Simulation summary

| crystal | functional | stretched Al-Cl bond length in the TS geometry (bond breaking) [Å] | imaginary frequency of the transition state (magnitude, rigid slab) [cm-1] | Bader charge on the adsorbate in the transition state (net) [e] | zero-point energy contribution to the forward activation barrier [eV] |
|---|---|---|---|---|---|
| reaction AlCpCl* → Al(Cp)* + Cl* on Al/Co-terminated CoAl(110) | rev-vdW-DF2 | 2.79 | 103 | -0.57 | -0.02 |